Simulation summary

Q: What does DFT (r2SCAN) give for Sc₃BiAs₂ [P3̄m1, no. 164]?
A: The shear modulus is 46 GPa and the Young's modulus is 117 GPa.